Computed values

α-cristobalite SiO2(101) slab bearing 4.9 single silanols (≡Si-OH) per square nanometer of surface, band of the torsion of OH bonded to Si (mixed with the bend of OH bonded to Ta; the higher in wavenumber of 2 such; one mode per cell) at the reacting site before the step Ta-O-H* + HfCl4 → Ta-O-HfCl3* + HCl (earlier: TaCl5 binds at O-H and loses Cl as HCl, then H2O replaces the grafted group's Cl with OH, releasing HCl (four times)), cell area 1.6 nm² | r²SCAN+rVV10 | contrib. of named motion to band: 65 %